DFT results

hexagonal wurtzite Al0.75Sc0.25N with a cation-site Si fraction of 2.08% and an anion-site C fraction of 2.08%, stress-free, Al35Sc12SiCN47 SQS supercell, one configuration; DFT (PBEsol); vL along c at constant D: 9.00 km/s
Ga-Y co-doped wurtzite AlN with 8.33% Ga and 8.33% Y on the cation sites, stress-free, Al40Ga4Y4N48 SQS supercell, one configuration; HSE06 hybrid DFT; vL along c at constant D: 9.78 km/s